Calculated properties

r²SCAN-D4/SMD//B3LYP-D4 run on water attack on cluster-modeled SiGe (Ge(GeH₃)(SiH₃)(OH)-SiH₃) with Ge-Si bond rupture in aqueous solution, adduct-free direct route in pure H₂O, 3 explicit waters in addition to the reactants (remark: this method missed its lab check; the change with temperature is unreliable; ωB97M-V's barriers for Ge and SiGe are far above those from measured etch rates) finished: log10 of the per-bond transition state theory rate in s⁻¹ at 80 °C in pure H2O = -12.4, log10 of the per-bond transition state theory rate in s⁻¹ at 160 °C in pure H2O = -9.2
HSE06 on r²SCAN geometries run on amorphous In-Ga-Zn-O (In:Ga:Zn = 1:1:4), O atom (bonded to 1 In and 3 Zn; 2.98 Å from the defect) at an O vacancy holding two H (charge +2; as one H on metal and a hydroxyl; the missing O was bonded to 4 Zn; nearest metals Zn at 2.0 Å, Zn at 2.3 Å, Zn at 2.3 Å, Zn at 2.3 Å and Zn at 3.5 Å) (remark: such values missed their lab check; a learned potential made the glass) finished: ¹⁷O QCC (C_Q) = 2.80 MHz
HSE06 on r²SCAN geometries run on lithium interstitial in amorphous MgSiO₃, charge: +1, configurational average over supercells (remark: not checked against measurements; a learned potential made the glass) finished: migration barrier over 10 Å from the lowest-energy site = 1.47 eV
ωB97M-V//ωB97X-D3(BJ) run on electron-impact fragmentation of CHFBrI gas into the cation CHFI⁺ and the atomic anion Br⁻ (remark: not checked against measurements) finished: thermochemical reaction threshold ΔE(0 K) = 7.54 eV